Calculated properties

- underdense amorphous InGaZnO4 of density 5.24 g/cm³, In atom (neighbours O at 2.09, 2.12, 2.12, 2.29 and 2.34 Å; nearest metal Zn at 3.10 Å; 2.35 Å from the defect) at an O vacancy (charge +1; the missing O was bonded to 2 In, 1 Ga and 1 Zn; nearest metals Ga at 1.8 Å, Zn at 2.3 Å, In at 2.4 Å, In at 3.1 Å and Ga at 3.7 Å): DFT-r2SCAN (remark: a learned potential made the glass; this form is never the stable one in HSE06) site-projected s spin magnetisation (PAW sphere) 0.006 electrons, np↑ − np↓ within the atomic PAW sphere 0.001 electrons, local d spin magnetization in the PAW sphere 0.001 electrons